First-principles data

[r²SCAN] orthorhombic LaNdMn4GeSi3 [#38] (remark: 4f levels left out): calculated band gap = 0.00 eV